Simulation summary

Formula  Case  Theory  Remark  Charge state stable for all Fermi levels in the Si band gap [e]
a regular Si-Si bond near the interface of SiO2 on Si(110) (model 2)  1.9 Å into the Si from interface 2, at a site bonded to 1 O + 3 Si  HSE06  one site in one model; shallow levels aren't counted  0.00